CuAu-ordered In₀.₅Ga₀.₅Sb, Sn_Sb; r2SCAN+rVV10, against HSE06's band edges; acceptor ionization energy 0.03 eV; ionization energy of the deepest defect level, measured from the nearer band edge 0.03 eV
monoclinic ordered TaW₂.₅Mo₂.₅ [C2/m], slab: large; DFT-r2SCAN; E_ads of H₂O (r2SCAN) -0.76 eV; E_ads of NH₃ (r2SCAN) -1.08 eV; H₂O adsorption energy minus NH₃ adsorption energy with the r2SCAN meta-GGA functional 0.316 eV